Task: estimate the r2SCAN meta-GGA result for NaAc2FeO6 [No. 225] (remark: not the ground state).
Answer: calculated electronic band gap 1.31 eV

Task: estimate the HSE06 hybrid DFT result for Pb3S2Te [No. 15].
Answer: enthalpy of formation -0.48 eV atom⁻¹

Task: estimate the DD-r2SCANH result for Pb2HfSnO6 [No. 123].
Answer: photon energy at which the absorption coefficient reaches 10 μm⁻¹ 4.806 eV, R(589 nm) 15.80 %, index of refraction n for 589 nm light 2.319, imaginary part of the refractive index at 589 nm 0.000, index of refraction n for 193 nm light 2.495 and imaginary part of the refractive index at 193 nm 1.570

Task: estimate the MACE-MPA-0 (machine-learned potential) result for Mo2CrRuN4 [P-3m1].
Answer: enthalpy of formation -0.21 eV atom⁻¹

Q: What does r2SCAN+rVV10 give for Fe2Sb3 [No. 167] (+0.75% biaxial strain in the (0001) plane) (remark: doubtful)?
A: The volume is 20.8 A^3/atom.

Task: estimate the GW (G0W0 from PBEsol) result for Cd3Zn2Se3Te2 [No. 8] (-2.25% uniaxial strain along [100], other dimensions held).
Answer: calculated Eg (direct) 1.271 eV

Q: What does WC give for SrPdSb3 [No. 107]?
A: The N(E) within ~0.2 eV of EF is 0.424 states/eV per atom.

Task: estimate the PET-MAD-S 1.6 (machine-learned potential) result for BaSb5O8 [No. 83] (remark: without LO-TO splitting).
Answer: highest Γ-point phonon frequency 675 cm⁻¹